GGA-PBE gives a 2D form of Ga₃Se₂S a calculated bandgap energy of 1.96 eV.

r2SCANh gives rock salt scandium nitride (+2.4% (001) biaxial strain) a calculated bandgap energy of 0.89 eV. As measured, unstrained ScN (Fm-3m) has a band gap of 0.9 eV.

PBE+SOC predicts that orthorhombic Al₄Sb₃As [Amm2, orthorhombic] has a calculated bandgap energy of 0.33 eV.

LAK predicts that tetragonal Cs₂GeSnBr₂Cl₄ [I4/mmm, tetragonal] has a calculated bandgap energy of 0.86 eV.

GGA-PBE predicts that orthorhombic Ga₂In₂SeTe₃ [Fmm2, orthorhombic] (+3% (100) biaxial strain) has a calculated bandgap energy of 0.48 eV.

GGA-PBEsol gives tetragonal InFeMo [I4mm, tetragonal] (fixed MoFeAl cell) a calculated bandgap energy of 0.00 eV.

WC gives zinc blende beryllium oxide a calculated bandgap energy of 6.75 eV. When BeO (P63mc) is measured, the band gap is 10.6 eV.

PBE+D3 gives rhombohedral AgNaClBr [R3m, rhombohedral] (biaxially strained by +3% in the (0001) plane, cell otherwise fixed) a calculated bandgap energy of 2.36 eV.

HSE predicts that tetragonal InScN₂ [P4/mmm, tetragonal] has a calculated bandgap energy of 1.66 eV.

SCAN gives trigonal Cu₃PSb [P3m1, trigonal] (pressure: 2 GPa) a calculated bandgap energy of 0.00 eV.

GW (G₀W₀@PBE) gives fluorite cadmium fluoride (under uniaxial strain of -4.5% in the [110] direction, other dimensions fixed) a calculated bandgap energy of 5.62 eV. In experiments on unstrained CdF2 (Fm-3m), the band gap is 8.0 eV (approximate value).

WC gives trigonal In₆P₅As [P3m1, trigonal] (remark: doubtful: the gap is so narrow that the bands may be crossed or inverted) a calculated bandgap energy of 0.07 eV.

B3LYP gives rhombohedral AlGaPSb [R3m, rhombohedral] (+1% (0001) biaxial strain) a calculated bandgap energy of 1.32 eV.

revTPSS predicts that orthorhombic Au₂Pt [Cmcm, orthorhombic] has a calculated bandgap energy of 0.00 eV.

WC gives a sheet of Sb2SeTe2 (+4.8% biaxial strain in its plane) a calculated bandgap energy of 0.21 eV.

r²SCAN predicts that tetragonal TiMoS₄ [P4̄m2, tetragonal] has a calculated bandgap energy of 0.00 eV.

HSE gives tetragonal VPbO₃ (+1.6% (110) biaxial strain) a calculated bandgap energy of 2.50 eV.

GGA-PBEsol predicts that wurtzite tin carbide has a calculated bandgap energy of 0.98 eV.

HSE06@PBE gives BN [F-43m] (+2% biaxial strain in the (001) plane) a calculated bandgap energy of 5.33 eV. Experimentally, unstrained BN (cubic (zincblende), F-43m) has a band gap of 6.0 eV (indirect).

PBE+D3(BJ) predicts that zinc blende indium phosphide [F4̄3m, cubic] (-2% strain applied along the [111] axis) has a calculated bandgap energy of 0.49 eV. When unstrained InP (sphalerite, F-43m) is measured, the band gap is 1.35 eV (at Γ).

HSE predicts that Ge2Sb2Te5 [Cm] (-2.4% uniaxial strain along [001]) has a calculated bandgap energy of 0.00 eV. Experiment gives unstrained Ge2Sb2Te5 (amorphous) an optical gap of 0.7 eV (optical absorption).

HSE06@PBE gives tetragonal AgNaB₂Se₄ [I422, tetragonal] (pressure: 2 GPa) a calculated bandgap energy of 1.67 eV.

HSE06@PBE predicts that trigonal In₄Se₃S [P3m1, trigonal] (-1.5% (0001) biaxial strain) has a calculated bandgap energy of 1.40 eV.

WC predicts that zinc blende ZnSe (-3% (001) biaxial strain) has a calculated bandgap energy of 1.20 eV. When unstrained ZnSe (zincblende, F-43m) is measured, the band gap is 2.7 eV (298 K).